Calculated properties

Formula; Space group; Functional; E_form [eV atom⁻¹]
defect chalcopyrite zinc selenogallate; I4̄, #82; GGA-PBE; -0.6